N3 Ta1 Ti1(100) slab in #62
functional: DFT (r2SCAN)
E$_{surf}$: 1.08 J/m2